First-principles data

- amorphous multicomponent oxide with In, Ga and Zn cations in a mole ratio of 3:1:2, O atom (neighbours Zn at 1.94 Å (which has 3 O), Zn at 1.97 Å (4 O), Zn at 1.99 Å (4 O), Zn at 2.00 Å (4 O); 3.18 Å from the defect) at an O vacancy (charge 0; the missing O was bonded to 1 In, 1 Ga and 2 Zn; nearest metals Ga at 1.8 Å, Zn at 1.9 Å, Zn at 2.4 Å, In at 2.5 Å and In at 3.4 Å): HSE06 on r2SCAN geometries (remark: such values missed their lab check; a learned potential made the glass) ¹⁷O QCC (C_Q) -1.38 MHz, quadrupolar asymmetry parameter ηQ 0.61
- amorphous-phase InGaZnO4, O atom (bonded to 1 In, 2 Ga and 1 Zn; 2.72 Å from the defect) at an O vacancy holding one H (charge +1; as H on metal; the missing O was bonded to 2 Ga and 1 Zn; nearest metals Zn at 2.2 Å, Ga at 2.2 Å, Ga at 2.4 Å, Zn at 2.8 Å and Ga at 3.2 Å): LAK on r2SCAN geometries (remark: such values missed their lab check; a learned potential made the glass) ¹⁷O QCC (C_Q) 2.89 MHz
- amorphous multicomponent oxide with In, Ga and Zn cations in a mole ratio of 2:1:1, O atom (bonded to 3 In; 3.71 Å from the defect) at interstitial H (charge +1; as a hydroxyl; nearest metals Ga at 2.5 Å, Zn at 2.6 Å, In at 2.7 Å, Zn at 2.8 Å and In at 3.0 Å): HSE06 on r2SCAN geometries (remark: such values missed their lab check; a learned potential made the glass; includes a lasting rearrangement of the glass) ¹⁷O QCC (C_Q) 4.52 MHz
- amorphous In-Ga-Zn oxide (In:Ga:Zn = 1:3:6), O atom (bonded to 1 Ga and 3 Zn; 3.06 Å from the defect) at interstitial H (charge -1; as H on metal; nearest metals Zn at 1.6 Å, Zn at 1.6 Å, In at 2.7 Å, Zn at 3.1 Å and Zn at 3.2 Å): r²SCAN (remark: such values missed their lab check; a learned potential made the glass; usually not the lowest form at this charge; includes a lasting rearrangement of the glass) ¹⁷O QCC (C_Q) 2.08 MHz, quadrupolar asymmetry parameter ηQ 0.55
- amorphous In-Ga-Zn oxide (In:Ga:Zn = 1:1:2), O atom (bonded to 2 In and 2 Zn; 3.40 Å from the defect) at an O vacancy holding one H (charge -1; as H on metal; the missing O was bonded to 3 In and 1 Zn; nearest metals Zn at 1.9 Å, In at 2.2 Å, In at 2.6 Å, In at 3.1 Å and Zn at 3.7 Å): r²SCAN (remark: such values missed their lab check; a learned potential made the glass; metals trap two of the electrons, and in HSE06 such forms are almost never as stable as charge +1; includes a lasting rearrangement of the glass; the sign means little, as η is near 1) ¹⁷O QCC (C_Q) -1.56 MHz, quadrupolar asymmetry parameter ηQ 0.96
- amorphous multicomponent oxide with In, Ga and Zn cations in a mole ratio of 2:3:1, O atom (bonded to 2 In and 1 Ga at 1.83 to 2.11 Å), defect-free, quenched sample 2: r²SCAN (remark: such values missed their lab check; a learned potential made the glass) ¹⁷O QCC (C_Q) 5.56 MHz, quadrupolar asymmetry parameter ηQ 0.29
- amorphous multicomponent oxide with In, Ga and Zn cations in a mole ratio of 2:1:2, O atom (bonded to 2 In, 1 Ga and 1 Zn; 3.96 Å from the defect) at interstitial H (charge +1; as a hydroxyl; nearest metals Ga at 2.3 Å, Zn at 2.4 Å, Ga at 2.5 Å, Ga at 2.9 Å and In at 3.3 Å): r²SCAN (remark: such values missed their lab check; a learned potential made the glass; includes a lasting rearrangement of the glass) ¹⁷O QCC (C_Q) -1.44 MHz, quadrupolar asymmetry parameter ηQ 0.17
- amorphous InZnO_x (In/Zn = 1/5), O atom (bonded to 3 In and 2 Zn; 3.06 Å from the defect) at interstitial H (charge +1; as a hydroxyl; nearest metals Zn at 2.4 Å, Zn at 2.4 Å, Zn at 2.6 Å, Zn at 2.7 Å and Zn at 2.7 Å): LAK on r2SCAN geometries (remark: such values missed their lab check; a learned potential made the glass) ¹⁷O QCC (C_Q) 2.82 MHz
- amorphous In-Zn oxide (In:Zn = 1:1), O atom (bonded to 2 In and 2 Zn at 1.97 to 2.15 Å), defect-free, quenched sample 4: LAK on r2SCAN geometries (remark: such values missed their lab check; a learned potential made the glass; the sign means little, as η is near 1) ¹⁷O QCC (C_Q) 2.93 MHz
- amorphous InGaO_x (In/Ga = 1/1), O atom (bonded to 2 In and 1 Ga; 3.34 Å from the defect) at an O vacancy holding one H (charge +1; as H on metal; the missing O was bonded to 3 In; nearest metals In at 2.0 Å, In at 2.1 Å, In at 2.5 Å, Ga at 3.2 Å and In at 3.5 Å): LAK on r2SCAN geometries (remark: such values missed their lab check; a learned potential made the glass) ¹⁷O QCC (C_Q) 3.28 MHz
- amorphous In2O3, O atom (bonded to 4 In at 2.13 to 2.37 Å), defect-free, quenched sample 2: r²SCAN (remark: such values missed their lab check; a learned potential made the glass) ¹⁷O QCC (C_Q) 1.09 MHz, quadrupolar asymmetry parameter ηQ 0.67
- amorphous GaZnO_x (Ga/Zn = 1/2), O atom (bonded to 2 Ga and 2 Zn at 1.89 to 2.25 Å), defect-free, quenched sample 2: LAK on r2SCAN geometries (remark: such values missed their lab check; a learned potential made the glass; the sign means little, as η is near 1) ¹⁷O QCC (C_Q) -3.21 MHz
- amorphous GaZnO_x (Ga/Zn = 2/1), O atom (bonded to 2 Ga and 1 Zn; 2.76 Å from the defect) (the lower in coupling of 2 such) at an O vacancy (charge 0; the missing O was bonded to 2 Ga and 2 Zn; nearest metals Ga at 1.4 Å, Ga at 1.6 Å, Zn at 2.1 Å, Zn at 2.6 Å and Ga at 3.4 Å): LAK on r2SCAN geometries (remark: such values missed their lab check; a learned potential made the glass) ¹⁷O QCC (C_Q) 5.55 MHz
- amorphous multicomponent oxide with In, Ga and Zn cations in a mole ratio of 5:1:3, O atom (neighbours Ga at 1.89 Å (which has 4 O), Zn at 2.02 Å (4 O), In at 2.24 Å (6 O), In at 2.42 Å (5 O); 2.7 Å from the defect) at an O vacancy (charge 0; the missing O was bonded to 4 In; nearest metals In at 1.7 Å, In at 1.9 Å, In at 2.1 Å, In at 2.6 Å and Zn at 3.2 Å): LAK on r2SCAN geometries (remark: such values missed their lab check; a learned potential made the glass; it may ionize in a larger cell) ¹⁷O QCC (C_Q) 1.77 MHz, quadrupolar asymmetry parameter ηQ 0.37
- amorphous multicomponent oxide with In, Ga and Zn cations in a mole ratio of 2:2:1, O atom (bonded to 2 Ga and 1 Zn; 3.46 Å from the defect) at interstitial H (charge +1; as a hydroxyl; nearest metals Zn at 2.3 Å, In at 2.5 Å, Zn at 2.6 Å, In at 2.6 Å and In at 2.8 Å): HSE06 on r2SCAN geometries (remark: such values missed their lab check; a learned potential made the glass) ¹⁷O QCC (C_Q) 5.39 MHz
- amorphous InZnO_x (In/Zn = 1/3), O atom (bonded to 2 In and 2 Zn; 2.82 Å from the defect) at an O vacancy (charge +2; the missing O was bonded to 2 In and 2 Zn; nearest metals Zn at 1.8 Å, Zn at 2.4 Å, In at 2.6 Å, Zn at 2.6 Å and In at 2.7 Å): HSE06 on r2SCAN geometries (remark: such values missed their lab check; a learned potential made the glass) ¹⁷O QCC (C_Q) 5.28 MHz
- amorphous multicomponent oxide with In, Ga and Zn cations in a mole ratio of 10:1:1, O atom (neighbours In at 2.08 Å (which has 5 O), In at 2.17 Å (5 O), In at 2.31 Å (6 O), In at 2.42 Å (6 O); 2.47 Å from the defect) at an O vacancy (charge +2; the missing O was bonded to 4 In; nearest metals In at 2.3 Å, In at 2.4 Å, In at 2.4 Å, In at 2.8 Å and In at 3.4 Å): LAK on r2SCAN geometries (remark: such values missed their lab check; a learned potential made the glass) ¹⁷O QCC (C_Q) 2.51 MHz, quadrupolar asymmetry parameter ηQ 0.38
- amorphous multicomponent oxide with In, Ga and Zn cations in a mole ratio of 1:3:2, O atom (bonded to 1 In, 2 Ga and 1 Zn; to 1 In, 1 Ga and 1 Zn without the defect; 3.86 Å from the defect) at an O vacancy (charge 0; the missing O was bonded to 2 In and 1 Ga; nearest metals Ga at 1.6 Å, In at 1.7 Å, In at 2.2 Å, Zn at 2.7 Å and Ga at 2.7 Å): LAK on r2SCAN geometries (remark: such values missed their lab check; a learned potential made the glass; the sign means little, as η is near 1) ¹⁷O QCC (C_Q) -3.13 MHz
- amorphous In-Ga-Zn oxide (In:Ga:Zn = 4:2:3), O atom (bonded to 1 In, 1 Ga and 2 Zn; 3.81 Å from the defect) at interstitial H (charge -1; as a hydroxyl; nearest metals Zn at 2.3 Å, Zn at 2.5 Å, Zn at 2.7 Å, In at 2.7 Å and In at 2.8 Å): HSE06 on r2SCAN geometries (remark: such values missed their lab check; a learned potential made the glass; it may ionize in a larger cell; metals trap two of the electrons, and in HSE06 such forms are almost never as stable as charge +1) ¹⁷O QCC (C_Q) -1.89 MHz
- amorphous In-Ga-Zn oxide (In:Ga:Zn = 3:1:1), O atom (bonded to 4 In; 3.18 Å from the defect) at an O vacancy (charge 0; the missing O was bonded to 3 In; nearest metals In at 1.7 Å, In at 1.8 Å, In at 2.2 Å, In at 3.2 Å and Ga at 3.6 Å): r²SCAN (remark: such values missed their lab check; a learned potential made the glass) ¹⁷O QCC (C_Q) 1.75 MHz, quadrupolar asymmetry parameter ηQ 0.16
- amorphous InGaO_x (In/Ga = 1/2), O atom (bonded to 1 In and 2 Ga at 1.85 to 2.17 Å), defect-free, quenched sample 2: LAK on r2SCAN geometries (remark: such values missed their lab check; a learned potential made the glass) ¹⁷O QCC (C_Q) 4.81 MHz
- amorphous In-Ga-Zn oxide (In:Ga:Zn = 1:4:1), O atom (bonded to 3 Ga at 1.86 to 2.02 Å), defect-free, quenched sample 1: r²SCAN (remark: such values missed their lab check; a learned potential made the glass) ¹⁷O QCC (C_Q) 4.75 MHz, quadrupolar asymmetry parameter ηQ 0.37
- amorphous multicomponent oxide with In, Ga and Zn cations in a mole ratio of 1:2:1, O atom (of a hydroxyl; neighbours In at 2.17 Å (which has 6 O), In at 2.21 Å (6 O), In at 2.63 Å (5 O); H at 0.972 Å; 0.97 Å from the defect) at an O vacancy holding two H (charge +2; as one H on metal and a hydroxyl; the missing O was bonded to 2 In, 1 Ga and 1 Zn; nearest metals Zn at 2.0 Å, Ga at 2.1 Å, In at 2.5 Å, In at 2.9 Å and Ga at 3.2 Å): HSE06 on r2SCAN geometries (remark: such values missed their lab check; a learned potential made the glass) ¹⁷O QCC (C_Q) -6.22 MHz, quadrupolar asymmetry parameter ηQ 0.22
- amorphous InZnO_x (In/Zn = 2/1), O atom (bonded to 4 Zn at 1.90 to 2.11 Å), defect-free, quenched sample 1: r²SCAN (remark: such values missed their lab check; a learned potential made the glass) ¹⁷O QCC (C_Q) 2.88 MHz, quadrupolar asymmetry parameter ηQ 0.54
- amorphous multicomponent oxide with In, Ga and Zn cations in a mole ratio of 2:1:3, O atom (bonded to 1 In and 2 Zn; 2.87 Å from the defect) at an O vacancy holding two H (charge +2; as one H on metal and a hydroxyl; the missing O was bonded to 1 In and 2 Zn; nearest metals Zn at 1.9 Å, In at 2.2 Å, Zn at 2.4 Å, In at 3.1 Å and Zn at 3.6 Å): r²SCAN (remark: such values missed their lab check; a learned potential made the glass; the sign means little, as η is near 1) ¹⁷O QCC (C_Q) 2.24 MHz, quadrupolar asymmetry parameter ηQ 0.90
- amorphous In-Ga-Zn oxide (In:Ga:Zn = 5:1:6), O atom (bonded to 1 In, 1 Ga and 2 Zn; 3.50 Å from the defect) at an O vacancy (charge +2; the missing O was bonded to 2 In and 2 Zn; nearest metals In at 2.2 Å, Zn at 2.2 Å, Zn at 2.2 Å, In at 2.3 Å and Zn at 3.6 Å): LAK on r2SCAN geometries (remark: such values missed their lab check; a learned potential made the glass; includes a lasting rearrangement of the glass) ¹⁷O QCC (C_Q) -1.62 MHz
- amorphous In-Ga-Zn oxide (In:Ga:Zn = 1:1:4), O atom (neighbours Ga at 1.85 Å (which has 3 O), Ga at 1.90 Å (4 O), In at 2.14 Å (5 O); 2.93 Å from the defect) at an O vacancy holding one H (charge -1; as H on metal; the missing O was bonded to 1 Ga and 3 Zn; nearest metals Ga at 1.7 Å, Zn at 2.0 Å, Zn at 2.5 Å, Zn at 2.6 Å and Zn at 3.3 Å): r²SCAN (remark: such values missed their lab check; a learned potential made the glass; it may ionize in a larger cell; metals trap two of the electrons, and in HSE06 such forms are almost never as stable as charge +1; includes a lasting rearrangement of the glass) ¹⁷O QCC (C_Q) 5.07 MHz, quadrupolar asymmetry parameter ηQ 0.38